LDA+SOC predicts that Zr$_{5}$Si [R32, rhombohedral] (on the lattice of Ti5Si) has a density of states N(E) averaged over approximately E$_{F}$ ± 0.2 eV of 0.857 states/eV per atom.
HSE gives SrYO$_{4}$ [Cm, monoclinic] a cell volume per atom of 15.2 Å3/atom.
r²SCAN+D3(BJ) predicts that GeSeSO$_{8}$ [Cm, monoclinic] has an enthalpy of formation of -1.05 eV/atom.
HSE gives Bi$_{2}$Sb$_{4}$O$_{8}$Se [P$\bar{1}$, triclinic] a cell volume per atom of 22.0 Å3/atom.